{"formula": "an extra Ga atom in fluorosilicate glass (SiOF) with 7% F", "case": "mean over cells' lowest sites", "xc": "DFT (r2SCAN)", "remark": "not checked against measurements; the glass is a bond-switching model", "transition level above valence band (+1/0) [eV]": 4.90}
{"formula": "N on W's site in free-standing monolayer WSi2N4", "xc": "dielectric-dependent range-separated hybrid r2SCAN", "remark": "such values missed their lab check", "transition level above valence band (-1/-2) [eV]": 2.87, "transition level below conduction band (-1/-2) [eV]": 0.39, "transition level relative to the vacuum level (-1/-2) [eV]": -2.92}
{"formula": "amorphous indium gallium zinc oxide (In:Ga:Zn = 1:1:4 in atomic ratio) with interstitial oxygen", "case": "at a site where it rests at charge 0 as a peroxide ion, with O bonded to Zn at 2.09 Å, Zn at 2.48 Å, In at 2.58 Å, and O bonded to Zn at 2.07 Å, In at 2.20 Å, In at 2.23 Å", "xc": "DFT (r2SCAN)", "remark": "a learned potential made the glass; not checked against measurements, and a related check on crystals missed; one site in one model", "transition level above valence band (0/-2) [eV]": 0.48}
{"formula": "Si", "case": "Nb_Si, μ_tot(q = 0) = 1 μB, μ_tot(q = -1) = 2 μB", "xc": "DFT (r2SCAN)", "remark": "this method missed its lab check", "transition level above valence band (0/-1) [eV]": 0.38, "transition level below conduction band (0/-1) [eV]": 0.39, "experiment": "Si (Fd-3m): defect level below the conduction band 0.28 eV (for Nb, acceptor, Nb implanted, junction space-charge techniques)"}